Calculated properties

According to HSE06 on r2SCAN+rVV10 geometries, layered hexagonal (held flat) ZnO (clamped to the wurtzite phase's (0001) plane at +2% biaxial strain) (remark: this method missed its lab check) has a theoretical electronic band gap of 2.86 eV.
At the HSE06 on r2SCAN+rVV10 geometries level, TiO₂:Ba (α-PbO₂ structure, 1 Ba_Ti and 1 V_O in the 12-f.u. cell) (lowest arrangement found, stress-free, space group P1) (remark: not checked against measurements; the α-PbO2-type cell is probably only metastable; the α-PbO2-type cell is partly reconstructed; the α-PbO2-type cell's phonons weren't tested) shows a theoretical electronic band gap of 4.20 eV.
According to DFT (PBEsol), ZrO₂:Y (Pca2₁, 6.25% cation-site substitution, 1.56% of O sites vacant for charge balance) ((111) film at -1% biaxial strain, one quasi-random Zr30Y2O63 cell) (remark: not checked against measurements) has a theoretical electronic band gap (counting any defect levels) of 3.31 eV.
At the HSE06 on r2SCAN+rVV10 geometries level, In/Ta co-substituted anatase TiO₂ with 2 In and 2 Ta on the Ti sublattice per 8 f.u. (lowest arrangement found, stress-free, space group P-1) (remark: not checked against measurements) shows a theoretical electronic band gap of 3.82 eV.